Simulation summary

crystal & symmetry & method & result \\
\hline
HfNi2Ir & P4/mmm & DFT (r2SCAN) & avg. Im ε_inter for λ from 800 to 2500 nm 26 \\
Na3Tl3MgCl8 & R-3m & r2SCAN+rVV10 & EFG tensor eigenvalue V_zz for Mg 0.099 ×10²¹ V/m²; η of the EFG at Mg 0.00; magnitude of the Mg quadrupole coupling constant 0.478 MHz; highest ν_NQR(Mg) 0.143 MHz \\
Y3CuSe2 & C2/m & DFT (r2SCAN) & incompressibility 73 GPa \\
modified spinel Mg2SiO4 & - & DFT (r2SCAN) & ⟨V_Bader⟩(Mg) 4.5 Å³; ⟨V_Bader⟩(Si) 2.9 Å³; ⟨V_Bader⟩(O) 13.9 Å³ \\